First-principles data

Compound  Case  Method  Remark  C_Q (e²qQ/h) of ¹⁷O [MHz]
amorphous InGaZnO4  O atom (bonded to 1 In, 1 Ga and 2 Zn at 1.91 to 2.25 Å), defect-free, quenched sample 4  LAK on r2SCAN geometries  such values missed their lab check; a learned potential made the glass  3.07